DFT results

formula, space group, system, theory, remark, result
non-crystalline Al₂O₃, -, "reaction Al-O + CH3OH → Al-OCH3 + H-O of one molecule with one Al-O bond, one bond chosen for a low-lying TS, d(Al–O) = 1.73 Å, ∠Al–O–Al = 127° and 134° from this bond, 4 O on the attacked Al, 3 Al on the leaving O", r2SCAN+rVV10, this method missed its lab check on reaction energies; a learned potential made the glass; other bonds change too; the search is unsure in glasses with a metal; the attacked bond doesn't fully break; includes a lasting rearrangement of the glass, "reaction energy (from the free gas and the empty glass, negative if favourable) 0.66 eV"
pristine cobalt (0001) substrate, -, "C atom (in C7H10Pt; bonded to 3 H and Pt) of reacted Pt(MeCp)Me3 (split into C7H10Pt (on Co) and 2 × CH3 (on Co)), adsorption density 1.19 nm⁻²", r2SCAN+rVV10, other products may be lower, bond length C-H 1.09 Å; bond length C-Pt 2.08 Å; height above the adsorbate-free surface's top heavy atom 3.4 Å
Si₃₂P₄O₇₄ supercell representing PSG with Si/P = 8, -, "reaction Si-O + NH3 → Si-NH2 + H-O of one molecule with one Si-O bond, for one representative 1.6 Å Si–O bond, attacked Si coordinated by 4 O, leaving O by 2 Si, Si–O–Si angle 161°", r2SCAN on r2SCAN+rVV10 geometries, "barely checked against measurements; the glass is a bond-switching model; probably about 0.2 eV too low, to judge by coupled cluster on molecules; the attacked bond doesn't fully break", transition-state energy (relative to the free gas and the empty glass) 2.21 eV; activation barrier (from the molecule's lowest state beside the bond) 2.42 eV
the gas-phase reaction SnHCl3 → SnHCl2 + Cl, -, -, a collision-limit estimate on CCSD(T)//PBE0-D3(BJ), not checked against measurements, log10 of an upper bound on the high-pressure rate constant in s⁻¹ (200 °C) -22.6; log10 of an upper bound on the high-pressure rate constant in s⁻¹ (300 °C) -15.7; log10 of an upper bound on the high-pressure rate constant in s⁻¹ (400 °C) -10.8
bare m-HfO₂(1̄11) surface, -, "O atom (bonded to C, and to Hf of the surface) of intact adsorbed hexafluoroacetylacetone (enol), adsorption density 0.76 nm⁻²", r2SCAN+rVV10, "at best metastable, as a reacted form is lower", bond length O-C 1.30 Å; bond length O-Hf (to the surface) 2.09 Å; height above the adsorbate-free surface's top heavy atom 0.7 Å
non-crystalline Ga-Zn oxide of metal composition Ga:Zn = 2:1, -, "H atom (neighbours Ga at 1.73 Å (which has 4 O), Ga at 1.83 Å (4 O); nearest O at 2.50 and 2.53 Å) at an O vacancy holding two H (charge +2; as one H on metal and a hydroxyl; the missing O was bonded to 3 Ga; nearest metals Ga at 1.6 Å, Ga at 2.0 Å, Ga at 2.3 Å, Zn at 3.1 Å and Ga at 3.2 Å)", HSE06 on r2SCAN geometries, "such values missed their lab check, which had only other elements; a learned potential made the glass", quadrupole coupling C_Q of ²H 0.060 MHz; field-gradient asymmetry η 0.29
alpha-quartz silicon dioxide, "P3₂21, no. 154", "phosphorus incorporated on the silicon sublattice neighboring an interstitial fluorine atom, charge +1, spin 1/2, about C1 symmetry, nucleus: Si with 4 O at 1.59 to 1.68 Å, 1.68 Å from the atom with the most spin", DD-PBE0 on HSE06 geometries, "HSE06, which gave the structure, may spread the hole too far", net spin on the atom (in its Voronoi cell) -0.002 electrons
dissociation of adsorbed SiHCl₂ into SiCl₂* and H* on Si-terminated t-MoSi₂(112) (tetragonal), -, -, harmonic transition-state theory on optB88-vdW//rev-vdW-DF2, the same calculation in rev-vdW-DF2 missed its lab check on barriers, "log10 of the forward rate constant in s⁻¹ (200 °C) 5.6; log10 of the forward rate constant in s⁻¹ (300 °C) 6.7; log10 of the forward rate constant in s⁻¹ (400 °C) 7.5; log10 of the backward rate constant in s⁻¹ (300 °C, per site at unit coverages) 5.4"
interstitial O in non-crystalline In-Ga oxide of metal ratio In:Ga = 1:2, -, "at a site where it rests at charge 0 as a peroxide ion, with O bonded to Ga at 1.97 Å, Ga at 1.99 Å, and O bonded to Ga at 2.13 Å, In at 2.23 Å, Fermi level at the conduction band minimum, against ½O2", HSE06 hybrid DFT, "a learned potential made the glass; not checked against measurements, and a related check on crystals missed; one site in one model", formation energy (charge 0) 1.15 eV; formation energy (charge -2) -0.84 eV
first transition state in the aqueous oxidation of the Si-Si bond of Si(OH)F2-SiH3 (a cluster model of silicon) by HO2⁻, -, "3 further explicit waters, etchant at 1 mol/L, multistep oxidation; at this point: Si-O forms and 2 H transfers", ωB97M-V/SMD//B3LYP-D4, -, Si-Si Wiberg bond order (bond to the leaving group) 0.92; intrinsic atomic orbital charge on the central Si 1.62 e; intrinsic atomic orbital charge on the leaving Si 0.32 e; Si-O Wiberg bond order (forming bond) 0.05
cubic nickel disilicide, "Fm3̄m, no. 225", "interstitial silicon, non-split, open-site interstitial, lowest E_f of those found", r2SCAN + dilute-defect thermodynamics with r2SCAN vibrations, not checked against measurements; which defect holds an off-stoichiometry is unsure, log10 of the equilibrium concentration per lattice site at 400 °C (stoichiometric crystal) -25.8; log10 of the equilibrium concentration per lattice site at 400 °C (0.2 at.% excess Ni) -27.3; log10 of the equilibrium concentration per lattice site at 400 °C (0.2 at.% excess Si) -24.6
substitutional H on an O site (H_O) in amorphous InGaZnO₄ quenched at 3 K/ps, -, "charge +1, with H bonded to Ga at 1.70 Å, Zn at 1.79 Å, In at 2.41 Å, and 2.76 Å from the nearest O", r2SCAN meta-GGA, a learned potential made the glass; this method's wavenumbers just missed their lab check, highest harmonic wavenumber of H 1415 cm-1; Bader charge of H -0.47 e
gas-phase dissociation Bi(OMe)⁺ → Bi + OCH3⁺ (rearranged), -, -, ωB97M-V//ωB97X-D3(BJ), not checked against measurements, dissociation energy at 0 K 1.75 eV
bare (100)-oriented TiN relative to amorphous Si₃N₄ with surface group densities of 4.3 nm⁻² for NH₂ and 4.3 nm⁻² for NH, -, "initial uptake of (2,4-dimethylpentadienyl)(ethylcyclopentadienyl)ruthenium after the inhibitor ethanol (100 Pa; a full layer wherever it stays), p_precursor = 10 Pa", transition-state theory on r2SCAN+rVV10 (no better than guessing on published processes), "this method missed its lab check on sticking probabilities; first steps on ideal surfaces, not a film's selectivity; one patch of a glass that a learned potential made; the limits are for a further step that takes 1 s or no time; the slab has a lower form; this approach missed its lab check on selectivity; uptake on Si3N4 is rough; uptake on TiN(100) is rough", lower limit of log10 of the uptake rate on TiN(100) over that on Si3N4 (150 °C) -64.5; upper limit of log10 of the uptake rate on TiN(100) over that on Si3N4 (150 °C) -56.8
the reaction Al(CH3)* → Al* + CH3* on Ru(10-15), -, -, harmonic transition-state theory on optB88-vdW//rev-vdW-DF2, the same calculation in rev-vdW-DF2 missed its lab check on barriers, "log10 of the forward rate constant in s⁻¹ (200 °C) 9.8; log10 of the forward rate constant in s⁻¹ (300 °C) 10.1; log10 of the forward rate constant in s⁻¹ (400 °C) 10.4; log10 of the backward rate constant in s⁻¹ (300 °C, per site at unit coverages) 8.5"
reaction 2 Ni(Me-amd)2(g) + SiH3Cl(g) → Ni2Si(s) + 3 HMe-amd(g) + CH3NCCH2(g) + HCN(g) + H2(g) + HCl(g), -, "HMe-amd: N,N'-dimethylacetamidine, Me-amd: N,N'-dimethylacetamidinate", ωB97M-V with measured sublimation enthalpies and rev-vdW-DF2's formation energy of the solid, this method missed its lab check, reaction enthalpy at 298 K -0.83 eV
dissociation step *Al(CH₃)₃ → *Al(CH₃)₂ + *CH₃ on Br/Mo(110) with 5.3 Br atoms per nm² already on the surface, -, surface cell area 1.12 nm², RPBE//rev-vdW-DF2, "the layer rearranges into a higher form than its reference, and a lower one may exist", energy of the transition state relative to the gas-phase reactant 0.86 eV
tetragonal diplatinum silicide, "I4/mmm, no. 139", interstitial platinum, RPBE, not checked against measurements, effective formation energy (stoichiometric crystal at 300 °C) 2.56 eV
monoclinic ZrO2, P21/c, "Ge migration by the vacancy mechanism, path: the lowest for long-range travel along one line, on Zr's site, paired with a vacancy of Zr, charge -4", r2SCAN meta-GGA, a rival form or path lies close; not checked against measurements, migration volume (positive if pressure raises the barrier) -3.6 Å³; slope of the migration barrier with tensile biaxial strain in the (001) plane 232 meV/%; slope of the migration barrier with tensile strain under uniaxial stress along [100] 120 meV/%
"otherwise uncovered Si₀.₅Ge₀.₅(001)-2×1, commensurate with the silicon lattice at −2.0% strain", -, "reaction Cl* + H* → HCl(g) (recombinative desorption) at neighbouring atoms of two dimers in one row (Ge-Cl and Ge-H), 2.36 nm² surface cell", transition-state theory on HSE06-D3(BJ)//r2SCAN+rVV10, r2SCAN+rVV10 missed its lab check on barriers; one random arrangement of the alloy; the products lie above the transition state; the saddle may be that of another motion, log10 of the rate constant of crossing the barrier in s⁻¹ (400 °C) 4.4; log10 of the rate constant of crossing the barrier in s⁻¹ (600 °C) 6.7; log10 of the rate constant of crossing the barrier in s⁻¹ (800 °C) 8.2; log10 of the rate constant of crossing the barrier in s⁻¹ (1000 °C) 9.2
reaction Al(CH3)3* → Al(CH3)2* + CH3* on Al/Ni-terminated NiAl(110) precovered with 3.2 CH2CHCH2 per nm², -, surface cell area 0.94 nm², rev-vdW-DF2, the saddle has no imaginary mode on a rigid slab, Al-C distance in the transition state (breaking bond) 2.87 Å; net Bader charge on the adsorbate in the transition state 0.21 e; zero-point correction to the forward barrier 0.03 eV
the gas-phase ligand exchange Ti(CH3)2Cp2 + AlH3 → TiH(CH3)Cp2 + AlH2(CH3), -, -, PW6B95-D3(BJ)//ωB97X-D3(BJ), not checked against measurements, reaction enthalpy at 298 K -32.4 kJ/mol
amorphous InGaZnO_x (In/Ga/Zn molar ratio 5/1/3), -, "O atom (bonded to 1 Ga and 3 Zn; 3.28 Å from the defect) at an O vacancy (charge 0; the missing O was bonded to 1 Ga and 2 Zn; nearest metals Ga at 1.6 Å, Zn at 1.7 Å, Zn at 1.8 Å, In at 3.0 Å and Ga at 3.4 Å)", r2SCAN meta-GGA, not checked against measurements; a learned potential made the glass; with the core hole its sign may differ, initial-state O 1s binding-energy shift (relative to its element's mean in the defect-free film) 0.49 eV; initial-state O 1s binding-energy shift (relative to the same atom without the defect) -0.08 eV
C, Fd-3m, "in biaxial tension in (111), equal strains in the plane, free along its normal", r2SCAN meta-GGA, on a k-mesh that may miss the band edges, theoretical band gap (at 10% biaxial strain) 3.32 eV; theoretical band gap (at 12% biaxial strain) 3.02 eV; theoretical band gap (at 14% biaxial strain) 2.74 eV; theoretical band gap (at 16% biaxial strain) 2.48 eV; theoretical band gap (at 18% biaxial strain) 1.98 eV; theoretical band gap (at 20% biaxial strain) 1.44 eV